DFT results

Task: estimate the DD-PBE0 on HSE06 geometries result for Zn on Si's site next to Zn on Si's site in diamond cubic Si [Fd-3m] (charge +1, spin 1/2, about C2h symmetry, nucleus: Si with 4 Si at 2.34 to 2.36 Å, 2.34 Å from the atom with the most spin, mean of 4 alike) (remark: probably depends on the cell's size; sensitive to the k-mesh; the isotropic part lacks core polarization).
Answer: isotropic ²⁹Si hyperfine coupling a 2.39 MHz and axial ²⁹Si hyperfine coupling b (A∥ = a + 2b) -1.81 MHz

Q: What does PBEsol on HSE06 geometries give for interstitial N in alpha-quartz SiO2 [P3221] (charge 0, spin 1/2, about C1 symmetry, nucleus: Si with 3 O at 1.60 Å and 1 N at 1.74 Å, 2.56 Å from the atom with the most spin) (remark: the isotropic part lacks core polarization)?
A: The isotropic ²⁹Si hyperfine coupling a is 19.0 MHz and the axial ²⁹Si hyperfine coupling b (A∥ = a + 2b) is 0.84 MHz.

Task: estimate the r²SCAN on HSE06 geometries result for Vac_C–Vac_Si in 4H-SiC (4H polytype, charge +1, spin 3/2, on the hexagonal site of C and the hexagonal site of Si, about C3v symmetry, nucleus: Si with 4 C at 1.88 to 1.89 Å, 4.61 Å from the atom with the most spin, mean of 3 alike) (remark: a state with opposed spins is lower; not HSE06's ground state; the isotropic part lacks core polarization).
Answer: isotropic ²⁹Si hyperfine coupling a -2.15 MHz and axial ²⁹Si hyperfine coupling b (A∥ = a + 2b) -0.47 MHz

Q: What does HSE06 give for the point defect Y_Si in β-Si₃N₄ [P6₃/m, #176] (charge -2, spin 1/2, about Cs symmetry, nucleus: Si with 4 N at 1.70 to 1.74 Å, 5.29 Å from the atom with the most spin, mean of 2 alike) (remark: this charge is never the stable one; the isotropic part lacks core polarization)?
A: The isotropic ²⁹Si hyperfine coupling a is -9.44 MHz and the axial ²⁹Si hyperfine coupling b (A∥ = a + 2b) is -0.76 MHz.